| Compound | Space group | System | Theory | Volume [Å³ per atom] |
|---|---|---|---|---|
| Mn6Ga2CN | P4/mmm | uniaxial strain ε = -1.5% along [001] | GGA-PBE | 10.8 |